{"formula": "FeRhCo2", "sg": "I-4m2", "xc": "PBEsol", "lowest optical phonon at the zone centre (negative if imaginary) [cm⁻¹]": 159.8}
{"formula": "Ga4NPAs2", "sg": "I-42m", "case": "(100) surface, 10.6 Å film", "xc": "PBEsol", "surface energy [J/m2]": 1.16}
{"formula": "half-Heusler ZrIrAs", "sg": "F-43m", "xc": "PBEsol", "calculated band gap [eV]": 0.46}
{"formula": "perovskite strontium ferrate(IV)", "case": "neutral Fe monovacancy, simulation box of 35 atoms", "xc": "r2SCAN", "density of states within about 0.4 eV of the Fermi level [states/eV per atom]": 0.199, "spin polarisation near the Fermi level [%]": -15.33, "net spin moment of the cell [μB]": 20.47, "largest spin moment on one atom [μB]": 2.697}